Simulation summary

Ti [P63/mmc], Ni on Ti's site at the I2 stacking fault on (0001)
functional: r2SCAN meta-GGA
remark: not checked against measurements; this method probably overstates the magnetism
segregation energy (on the site nearest the fault plane, negative if bound): -0.094 eV
segregation energy (on the lowest site near the fault, negative if bound): -0.185 eV

cubic Pt [Fm-3m], Be substituting for Pt at the unstable stacking fault for 1/6[11-2] slip on (111)
functional: RPBE on r2SCAN geometries
remark: not checked against measurements
segregation energy (on the site nearest the fault plane, negative if bound): 0.066 eV
segregation energy (on the lowest site near the fault, negative if bound): -0.031 eV

Nb_Ni defect 1.4 Å beneath the Al-terminated (100) surface of NiAl
functional: BEEF-vdW on rescaled rev-vdW-DF2 geometries
remark: the same calculation in rev-vdW-DF2 missed its lab check on pure metals; metastable, as a structure with a displaced host atom lies lower
segregation energy (from the like site 4.3 Å deep, negative if this site is favored): -0.98 eV

single Rh-for-Co substitution 0.9 Å under the mixed Co–Si termination of CoSi(100)
functional: r2SCAN+rVV10 on rescaled rev-vdW-DF2 geometries
remark: the same calculation in rev-vdW-DF2 missed its lab check on pure metals; the slab may have a lower magnetic state
segregation energy (from the like site 4.3 Å deep, negative if this site is favored): -0.47 eV

single In_N substitution in the top atomic plane of the N-terminated (10-11) surface of ε-TaN, In shifts off the site during geometry optimization
functional: r2SCAN+rVV10 on rescaled rev-vdW-DF2 geometries
remark: the same calculation in rev-vdW-DF2 missed its lab check on pure metals; metastable, as the impurity lies lower away from the site; reference state: metastable, as a structure with a displaced host atom lies over 1 eV lower
segregation energy (from the like site 4.8 Å deep, negative if this site is favored): -9.32 eV

H substituting for one Ti atom 0.2 Å below the (100) surface of TiN, H displaced to one side of the vacant site, energy includes forming the vacancy
functional: BEEF-vdW on rescaled rev-vdW-DF2 geometries
remark: the same calculation in rev-vdW-DF2 missed its lab check on pure metals; reference state: run without spin, though it may be magnetic
segregation energy (from the like site 4.2 Å deep, negative if this site is favored): -0.38 eV

cubic Au [Fm-3m], oxygen interstitial at an intrinsic-type stacking fault with (111) fault plane
functional: RPBE on rescaled r2SCAN geometries (VASP)
remark: not checked against measurements
segregation energy (on the lowest site in the fault, negative if bound): -0.015 eV

single Ni dopant replacing a host atom 3.0 Å under the Mo(100) surface
functional: BEEF-vdW on rescaled rev-vdW-DF2 geometries
remark: the same calculation in rev-vdW-DF2 missed its lab check on pure metals; reference state: run without spin, though it may be magnetic
segregation energy (from the like site 4.6 Å deep, negative if this site is favored): 0.00 eV